DFT results

| Compound | System | Theory | Remark | Core-level O 1s binding energy (from the vacuum level of the adsorbate-free surface, calibrated to one measured line) [eV] | Core-level O 1s binding-energy shift (relative to the substrate's own line) [eV] | Final-state (screening) part of the O 1s shift (relative to the substrate's own line) [eV] |
|---|---|---|---|---|---|---|
| hydroxylated α-Al2O3(0001), with 15.3 bridging OH per nm² | surface O atom (bonded to H and Al, and to Mo of the adsorbate; donating 2 H bonds to O; 0.7 Å above the adsorbate-free surface's top heavy atom) beside intact adsorbed MoOCl4, coverage 0.73 per nm² | r²SCAN ΔSCF on r²SCAN+rVV10 geometries | its lab check passed, but had no case like this; a bond of the surface opens; less sure, as electrons probably drifted into a level that the hole pulls down | 535.98 | 1.74 | -0.71 |